Calculated properties

At the r²SCAN level, NaCaP [F-43m] shows a total magnetic moment per atom of 0.00 μB per atom.
At the GGA-PBE level, RbAg2Cu2Se2S [Cmcm] shows a total magnetic moment per atom of 0.00 μB per atom.
At the GGA-PBEsol level, InSb2O6 [P-31m] shows a total magnetic moment per atom of 0.00 μB per atom.
At the r2SCAN+rVV10 level, LaNb6S8 [P-3] shows a total magnetic moment per atom of 0.00 μB per atom.
At the r²SCAN level, LuCuS2 [R3m] shows a total magnetic moment per atom of 0.00 μB per atom.
According to r²SCAN, CaTi2N3 [P-3m1] has a total magnetic moment per atom of 0.00 μB per atom.
At the r²SCAN level, Ca6SnN2Se [P4/mmm] shows a total magnetic moment per atom of 0.00 μB per atom.
At the r2SCAN+rVV10 level, Sr2Cu6P5 [I4/mmm] shows a total magnetic moment per atom of 0.00 μB per atom.
At the r²SCAN level, K2CdSiS4 [I-4] shows a total magnetic moment per atom of 0.00 μB per atom.
At the r²SCAN level, Tl2Ni3S4 [Fmmm] shows a total magnetic moment per atom of 0.00 μB per atom.
At the r²SCAN level, Ba2Au2Al6Si3 [I4mm] shows a total magnetic moment per atom of 0.00 μB per atom.
According to r²SCAN, BaPt4Ge12 [Im-3] has a total magnetic moment per atom of 0.00 μB per atom.
At the r2SCAN+rVV10 level, K4Sr2Sb2O [I4/mmm] shows a total magnetic moment per atom of 0.00 μB per atom.
At the r²SCAN level, LiBF4 [P2_1/m] shows a total magnetic moment per atom of 0.00 μB per atom.
According to GGA-PBEsol, NaSrHg2 [Fm-3m] has a total magnetic moment per atom of 0.00 μB per atom.
At the r²SCAN level, SnPO3F [R3] shows a total magnetic moment per atom of 0.00 μB per atom.
According to r2SCAN+rVV10, ordered Na0.25Li0.75I [P2_1] has a total magnetic moment per atom of 0.00 μB per atom.
At the r²SCAN level, ZrBeC [P-6m2] shows a total magnetic moment per atom of 0.00 μB per atom.
According to r2SCAN+rVV10, SrS3O10 [P1] has a total magnetic moment per atom of 0.00 μB per atom.
At the GGA-PBEsol level, Th2Ir6B3 [Pmm2] shows a total magnetic moment per atom of 0.00 μB per atom.
At the r²SCAN level, CaMgHf2N4 [R-3m] shows a total magnetic moment per atom of 0.00 μB per atom.
At the r²SCAN level, Ra3Au [P-3m1] shows a total magnetic moment per atom of 0.00 μB per atom.
At the r²SCAN level, Nb4CoAl [P4/mcc] shows a total magnetic moment per atom of 0.00 μB per atom.
At the GGA-PBE level, HfTcP [Pnma] shows a total magnetic moment per atom of 0.00 μB per atom.